crystal, symmetry, system, functional, remark, result
"transition state for anionic HF₂⁻ cleavage of the Ge-Si bond in the SiGe model cluster GeH₂(SiH₃)-SiH₃, in aqueous solution", -, "2 further explicit waters, etchant at 1 mol/L, direct path with no adduct; at this point: Ge-F forms, Ge-Si breaks and H transfer", B3LYP-D4/C-PCM, -, d(Ge–Si) for the bond to the leaving group 3.281 Å; imaginary frequency magnitude 376 1/cm; length of the forming Ge–F bond 1.872 Å; entering group–reaction centre–leaving group angle 168 °
amorphous In-Ga-Zn oxide (In:Ga:Zn = 1:1:4), -, "O atom (neighbours Zn at 1.86 Å (which has 2 O), Zn at 1.94 Å (4 O), In at 2.06 Å (5 O); 3.39 Å from the defect) at an O vacancy holding one H (charge -1; as H on metal; the missing O was bonded to 1 In and 3 Zn; nearest metals Zn at 1.7 Å, Zn at 1.9 Å, Zn at 2.0 Å, In at 2.4 Å and Zn at 3.6 Å)", LAK ΔSCF on r2SCAN geometries, "not checked against measurements; a learned potential made the glass; it may ionize in a larger cell; metals trap two of the electrons, and in HSE06 such forms are almost never as stable as charge +1; includes a lasting rearrangement of the glass; without the cell's charged background, about 0.2 eV higher per unit of positive charge", O 1s core-level binding energy shift relative to the O average in the defect-free film -0.88 eV
gallium nitride (GaN), -, "native nitrogen interstitial neighboring nitrogen-site arsenic, μ_tot(q = +2) = 1 μB, μ_tot(q = +1) = 0 μB", DD-r2SCAN + one-dimensional multiphonon theory with HSE06 coupling, "it has rearranged away from the named sites; one charge is never the lowest (negative U); the pair isn't bound at some charges; such values missed their lab check badly, and real capture can be far faster", hole capture cross section by direct multiphonon emission at 300 K for the defect in charge state +1 1.5e-20 cm²
amorphous In-Ga-Zn oxide (In:Ga:Zn = 3:2:1), -, "O atom (bonded to 3 In and 1 Ga; to 2 In and 1 Ga without the defect; 2.51 Å from the defect) at an O vacancy with one H 6.8 Å away (charge +1; as H on metal; the missing O was bonded to 2 In, 1 Ga and 1 Zn; the metals nearest to the vacant site are Zn at 1.9 Å, In at 1.9 Å, Ga at 2.3 Å, In at 2.5 Å and In at 3.4 Å)", LAK on r2SCAN geometries, such values missed their lab check; a learned potential made the glass; includes a lasting rearrangement of the glass, ¹⁷O quadrupole coupling C_Q (eQV_zz/h) 0.97 MHz
"w-Al₀.₇₅Y₀.₂₅N(0001) capacitor (W(110) electrodes, shorted, V = 0)", -, "8 cation planes thick, ordered alloy with zigzag chains of the rarer cation, bcc W strained to fit the film, single domain, at the interface that the polarization points away from", r2SCAN+rVV10, not checked against measurements; the electrode is strained by up to 5.4%; an interface reacted, distance between the film's outermost cation plane and the first electrode plane 2.61 Å; out-of-plane buckling of the electrode's atomic layer adjacent to the film 0.48 Å; Bader charge per unit area of the electrode half nearer the interface 3.41 e/nm²; average atoms-in-molecules (AIM) charge q(N) of the film's outermost nitrogen -2.03 e; greatest out-of-plane protrusion of the film's N atoms past its interfacial cation layer 0.88 Å
beta-Ga2O3, C2/m, "C on O's site next to Mg on Ga's site, charge +2, spin 1/2, on the O site with 3 Ga at a mean 1.91 Å and the Ga site with 6 O at a mean 2.00 Å, about C1 symmetry", HSE06 hybrid DFT, -, total net spin on carbon atoms 0.65 electrons; total net spin on gallium atoms 0.08 electrons; total net spin on magnesium atoms 0.01 electrons; total net spin on oxygen atoms 0.26 electrons
In-Ga-O in the amorphous phase (In:Ga at. ratio 1:2), -, "H atom (neighbours Ga at 1.53 Å (which has 3 O); nearest O at 2.35 and 2.37 Å) at an O vacancy holding two H (charge +2; as one H on metal and a hydroxyl; the missing O was bonded to 2 In and 1 Ga; nearest metals Ga at 1.9 Å, In at 2.3 Å, In at 2.4 Å, In at 3.4 Å and Ga at 3.5 Å)", r2SCAN meta-GGA, "such values missed their lab check, which had only other elements; a learned potential made the glass; includes a lasting rearrangement of the glass", quadrupolar coupling C_Q(²H) 0.082 MHz; asymmetry parameter of the nuclear quadrupole interaction 0.08
the product complex of the gas-phase protolysis MnCp2 + CH3OH → Mn(CH3O)Cp + CpH, -, sextet, r2SCAN-D4//ωB97X-D3(BJ), not checked against measurements; a ground state's spin is unsure, "H_rel (298 K, separated reactants as zero) -1.1 kJ mol⁻¹"
tungsten carbide (WC), P6̄m2, "bismuth diffusion by exchange with a vacancy, C-substitutional, in a pair with V_C, rich limits at Δμi = 0 or zero vacancy formation energy, whichever is reached first, without other compounds", RPBE on r2SCAN geometries, the same calculation in r2SCAN missed its lab check; diffusion in real samples may be far faster, W-rich activation energy for diffusion via equilibrium vacancies 5.67 eV; C-rich activation energy for diffusion via equilibrium vacancies 6.07 eV
zinc oxide (ZnO), -, "oxygen-site sulfur neighboring zinc-site copper, ground-state configuration in each charge state", r2SCAN meta-GGA, not checked against measurements, "relaxation volume at charge +2, Fermi level at the top of the valence band 21.9 Å³; charge-state +2 relaxation volume, Fermi level pinned to the conduction band edge 25.2 Å³; change in formation energy per unit tensile biaxial strain in the (001) plane for charge state +2 with the Fermi level at the valence band maximum -162 meV/%; dE_f/dε for uniaxial stress ∥ [100] (ε > 0 in tension, q = +2, EF = E_VBM, min. over orientations) -81 meV/%; maximum strain derivative of the defect formation energy over orientations, uniaxial tension along [100], charge state +2, Fermi level at the VBM 17 meV/%"
alpha-Al₂O₃, R3̄c, "oxygen-site nitrogen neighboring aluminum-site gallium, ground-state configuration in each charge state", DD-r2SCAN, not checked against measurements, (-/0) thermodynamic transition level above the valence band edge 3.93 eV; pressure coefficient of ε(0/-1) − EV 5 meV/GPa; pressure derivative of the (0/-1) level depth below the conduction-band minimum 45 meV/GPa
amorphous SiO₂ (4.1 F nm⁻²), -, "ligand transfer F* + BBr3 → Br* + BFBr2, which hands Br to a top Si atom (originally bonded to 3 O and 1 F), surface unit cell of 1.45 nm²", RPBE//r2SCAN+rVV10, "not checked against measurements; one patch of a glass that a learned potential made; the surface is metastable, as it has a lower form", "binding energy of the reactant on the surface before reaction (negative if bound) 0.40 eV; ΔE (separated reactants → separated products) -0.02 eV; energy of reaction from the isolated reactants to the adsorbed products, without desorption 0.81 eV; product desorption energy -0.83 eV"
aqueous oxidation of the Si-P bond of SiH2(OH)-PH2 (a cluster model of phosphorus-doped silicon) by H2O2 with F⁻, -, "+3 explicit H2O, [preassociated etchant] = 1 M, stepwise oxidation", ωB97M-V/C-PCM//B3LYP-D4, this method missed its lab check; the change with temperature is unreliable, lg(k/s⁻¹) per bond from Eyring theory at 80 °C and c(preassociated etchant) = 1 mol/L 0.3
an O vacancy with added Cl near the interface of Al2O3 on cation-terminated In0.5Ga0.5As(001), -, "0.1 Å into the In0.5Ga0.5As from interface 1, the upper cation-terminated (001) face of In0.5Ga0.5As against Al2O3", TASK, one site in one model; a metastable level in HSE06; includes a wider rearrangement of the stack; its depth differs with its charge; the same calculation in HSE06 missed its lab check, thermodynamic charge transition level ε(+1/0) referenced to the In₀.₅Ga₀.₅As valence band maximum 0.70 eV
reaction MoCp2Cl2(g) + 5 O2(g) → Mo(s) + Cl2(g) + 10 CO(g) + 5 H2(g), -, -, RPBE//rev-vdW-DF2, "this method missed its lab check, putting depositions too far uphill", "electronic contribution to the reaction energy -7.17 eV; ΔrG at 200 °C, pi = 1 bar for every gas -15.69 eV; ΔrG at 300 °C, pi = 1 bar for every gas -17.18 eV; ΔrG at 400 °C, pi = 1 bar for every gas -18.67 eV"
Si2N2O, -, "recoiling Si atom, sinoite structure, axes c < b < a, bonded to 3 N and 1 O, 200-atom cell at 0 K, kicked about 3° off [100], 59° from pointing at a bonded neighbour, on a line that passes 1.5 Å from the N atom 0.9 Å ahead", r2SCAN molecular dynamics, -, maximum kinetic energy of any atom other than the PKA at a recoil energy of 11.9 eV 2.4 eV; maximum kinetic energy of any atom other than the PKA at a recoil energy of 14.3 eV 2.3 eV; maximum kinetic energy of any atom other than the PKA at a recoil energy of 17.2 eV 2.2 eV; maximum kinetic energy of any atom other than the PKA at a recoil energy of 20.6 eV 2.9 eV; maximum kinetic energy of any atom other than the PKA at a recoil energy of 24.8 eV 4.2 eV; maximum kinetic energy of any atom other than the PKA at a recoil energy of 29.7 eV 2.8 eV